Simulation summary

[transition-state theory on HSE06-D3(BJ)//r²SCAN+rVV10] single-silanol-terminated (101) surface of α-cristobalite SiO2 with a hydroxyl density of 4.9 nm⁻², etch step (*NH)2(*O)SiF + HF(g) + H2O(g) → (*NH)2SiF2 + *OH + H2O(g) (HF breaking the Si-O back bond, with H2O as the proton's relay; NH in place of two of the site's O neighbours), in-plane cell area of 1.63 nm² (remark: r2SCAN+rVV10 missed its lab check on barriers; a lower path may exist): log10 of the rate constant of crossing the barrier in s⁻¹ (from the adsorbed state, 25 °C) = -22.3, log10 of the rate constant of crossing the barrier in s⁻¹ (from the adsorbed state, 250 °C) = -8.0, log10 of the rate constant of crossing the barrier in s⁻¹ (from the adsorbed state, 600 °C) = -0.5